Calculated properties

* a single Ru adatom on monolayer WS2 under 3% of biaxial tension: r2SCAN+rVV10 shortest distance to an S atom at the most stable adsorption site 2.28 Å, adatom z coordinate at its ground-state site, with the clean surface's topmost atom at z = 0 1.18 Å, net Bader charge at the lowest-energy adsorption site 0.38 e, absolute Hirshfeld spin moment of the adatom at its most stable site 1.45 μ_B
* single Cl atom on free-standing 1L h-BN with a four-atom vacancy of one B plus its three first neighbours: r2SCAN+rVV10 (remark: r2SCAN+rVV10 missed the one such barrier measured; bonds of the sheet break open; only between two bound sites, not for getting free; leaving the opening costs more) barrier to cross the sheet from the site where it first adsorbs 0.89 eV
* gaseous Co(SiCl3)(CO), name: carbonyl(trichlorosilyl)cobalt: binary-encounter-Bethe (BEB) theory on G0W0 levels//ωB97X-D3(BJ) (remark: not checked against measurements) electron collisional ionisation rate coefficient in a Maxwellian plasma with kT_e = 2 eV 6e-16 m³/s, electron collisional ionisation rate coefficient in a Maxwellian plasma with kT_e = 3 eV 4.8e-15 m³/s, electron collisional ionisation rate coefficient in a Maxwellian plasma with kT_e = 5 eV 3e-14 m³/s, electron collisional ionisation rate coefficient in a Maxwellian plasma with kT_e = 10 eV 1.5e-13 m³/s
* tetragonal zirconium orthosilicate (ZrSiO₄) [I4₁/amd, No. 141], oxygen divacancy (VO–VO), charge +1, spin 1/2, about C2v symmetry, nucleus: O with 1 Si at 1.65 Å and 2 Zr at 2.12 to 2.25 Å, 3.85 Å from the atom with the most spin, mean of 2 alike: DD-PBE0 on HSE06 geometries isotropic part of the ¹⁷O hyperfine tensor -1.03 MHz, anisotropic part b of the ¹⁷O hyperfine interaction (A∥ = a_iso + 2b) -1.42 MHz, integrated spin magnetization in the atom's Voronoi volume 0.032 electrons
* the aqueous reaction H15FSi10 (SMILES F[SiH]1[SiH]2[SiH2][SiH]3[SiH2][SiH]([SiH2]2)[SiH2][SiH]1[SiH2]3) + HOCl → HCl + H15FOSi10 (SMILES F[SiH]1O[SiH]2[SiH2][SiH]3[SiH2][SiH]([SiH2]2)[SiH2][SiH]1[SiH2]3), undissociated molecules at 1 mol/L in pure water, no explicit solvent: ωB97M-V/C-PCM//B3LYP-D4 (remark: checked against only a few measurements) reaction Gibbs energy Δ_rG at 25 °C -420.4 kJ/mol
* alpha-aluminum oxide, complex formed by an yttrium-on-aluminum substitution and an oxygen self-interstitial (Y_Al–Oᵢ), charge +1, spin 1/2, about C1 symmetry, nucleus: Y with 10 O at 2.02 to 3.05 Å, part of the defect, 2.45 Å from the atom with the most spin: HSE06 (remark: the isotropic part lacks core polarization) isotropic part of the ⁸⁹Y hyperfine tensor 5.41 MHz, A_dip(⁸⁹Y) (A∥ = A_iso + 2A_dip) 0.25 MHz
* amorphous SiO2 with 1.4 free OH per nm², ligand transfer O* + Hacac → O-H* + acac*, which hands acac to a top Si atom (originally bonded to 4 O), 1.45 nm² cell: rev-vdW-DF2//r2SCAN+rVV10 (remark: not checked against measurements; another Si also takes a fifth neighbour, which the equation doesn't show; one patch of a glass that a learned potential made; the site is in a strained three-membered ring; the surface is metastable, as it has a lower form) ΔE_rxn from separated reactants to product, lowest-energy surface structure found -1.88 eV
* H-covered (0001) surface of InN, reaction H2O(g) + H* → OH* + H2(g) (exchange with a surface group; the molecule's H atom bonds to the surface group's H atom, and the rest of the molecule stays on the surface) at a surface In atom, 0.75 ML H coverage, 1.30 nm² surface cell: ωB97M-V//r2SCAN+rVV10 (remark: not checked against measurements) ΔE‡ (from the adsorbed state) 0.84 eV, transition state energy with respect to the isolated reactants -0.34 eV, reverse activation energy from the adsorbed products 0.31 eV